DFT results

## Ge(100)-(2×1), with one Cl on each dimer atom, etch step (*Ge)2(*GeCl)GeCl + H2O(g) → (*Ge)2(*GeCl)Ge(OH) + HCl(g) (H2O replacing Cl), 1.28 nm² cell
transition-state theory on RPBE//r2SCAN+rVV10 results
remark: r2SCAN+rVV10 missed its lab check on barriers; the products lie above the transition state
log10 of the rate of crossing the barrier in s⁻¹ (from the gas at 1 Torr, per free site, 25 °C): -16.5
log10 of the rate of crossing the barrier in s⁻¹ (from the gas at 1 Torr, per free site, 250 °C): -8.6
log10 of the rate of crossing the barrier in s⁻¹ (from the gas at 1 Torr, per free site, 600 °C): -4.4

## Si0.5Ge0.5(001)-(2×1), clean surface, reaction SiH3CH3(g) → SiH2CH3* + H* (dissociative adsorption) at the two atoms of one dimer (bare Si and bare Si), in-plane supercell area 2.46 nm²
transition-state theory on RPBE//r2SCAN+rVV10 results
remark: r2SCAN+rVV10 missed its lab check on barriers; one random arrangement of the alloy
log10 of the rate of crossing the barrier in s⁻¹ (from the gas at 1 Torr, per free site, 400 °C): -1.3
log10 of the rate of crossing the barrier in s⁻¹ (from the gas at 1 Torr, per free site, 600 °C): -0.5
log10 of the rate of crossing the barrier in s⁻¹ (from the gas at 1 Torr, per free site, 800 °C): 0.1
log10 of the rate of crossing the barrier in s⁻¹ (from the gas at 1 Torr, per free site, 1000 °C): 0.4

## Si(111), with one H on each top Si atom, etch step (*Si)GeH2Cl + HF(g) → *SiH + GeH2ClF(g) (HF breaking the last Ge-Si back bond), 1.15 nm² cell
transition-state theory on HSE06-D3(BJ)//r2SCAN+rVV10 results
remark: r2SCAN+rVV10 missed its lab check on barriers
log10 of the rate of crossing the barrier in s⁻¹ (from the gas at 1 Torr, per free site, 25 °C): -28.0
log10 of the rate of crossing the barrier in s⁻¹ (from the gas at 1 Torr, per free site, 250 °C): -14.7
log10 of the rate of crossing the barrier in s⁻¹ (from the gas at 1 Torr, per free site, 600 °C): -7.6
log10 of the rate constant of crossing the barrier in s⁻¹ (from the adsorbed state, 25 °C): -23.0
log10 of the rate constant of crossing the barrier in s⁻¹ (from the adsorbed state, 250 °C): -8.0
log10 of the rate constant of crossing the barrier in s⁻¹ (from the adsorbed state, 600 °C): -0.1

## β-Si3N4(0001) with 6.0 NH2 and 6.0 NH per nm², etch step (*N)Si(OH)3 + H2O(g) → *NH + Si(OH)4(g) (H2O breaking the last Si-N back bond; once the site has reacted with 2 H2O), 1.50 nm² cell
transition-state theory on RPBE//r2SCAN+rVV10 results
remark: r2SCAN+rVV10 missed its lab check on barriers
log10 of the rate of crossing the barrier in s⁻¹ (from the gas at 1 Torr, per free site, 25 °C): -26.2
log10 of the rate of crossing the barrier in s⁻¹ (from the gas at 1 Torr, per free site, 250 °C): -14.2
log10 of the rate of crossing the barrier in s⁻¹ (from the gas at 1 Torr, per free site, 600 °C): -7.6

## low-cristobalite SiO2(101) with 4.9 single silanol groups per square nanometre, reaction Hf-O-H* + AlMe3 → Hf-O-AlMe2* + CH4 (next cycle's ligand exchange; following O-H* + HfCl4 → O-HfCl3* + HCl and then O-HfCl3* + H2O → O-HfCl2(OH)* + HCl and then O-HfCl2(OH)* + H2O → O-HfCl(OH)2* + HCl and then O-HfCl(OH)2* + H2O → O-Hf(OH)3* + HCl; the grafted Hf is bonded to one O and one OH of the surface), in-plane supercell area 1.63 nm²
transition-state theory on RPBE//r2SCAN+rVV10 results
remark: r2SCAN+rVV10 missed its lab check on barriers
log10 of the rate of crossing the barrier in s⁻¹ (from the gas at 1 Torr, per free site, 400 °C): -1.8
log10 of the rate constant of crossing the barrier in s⁻¹ (from the adsorbed state, 100 °C): 5.8
log10 of the rate constant of crossing the barrier in s⁻¹ (from the adsorbed state, 200 °C): 7.3
log10 of the rate constant of crossing the barrier in s⁻¹ (from the adsorbed state, 300 °C): 8.2
log10 of the rate constant of crossing the barrier in s⁻¹ (from the adsorbed state, 400 °C): 8.9

## stepped 4H-SiC(0001) surface with bilayer steps, H-terminated except at the reaction site, reaction C2H4(g) → C2H4* (addition to dangling bonds; one C atom bonds to each site) at an atom of a step's edge and the lower terrace's nearest (bare C and bare Si), in-plane supercell area 2.62 nm²
transition-state theory on RPBE//r2SCAN+rVV10 results
remark: r2SCAN+rVV10 missed its lab check on barriers
log10 of the rate of crossing the barrier in s⁻¹ (from the gas at 1 Torr, per free site, 1100 °C): 1.0
log10 of the rate of crossing the barrier in s⁻¹ (from the gas at 1 Torr, per free site, 1350 °C): 1.4
log10 of the rate of crossing the barrier in s⁻¹ (from the gas at 1 Torr, per free site, 1600 °C): 1.7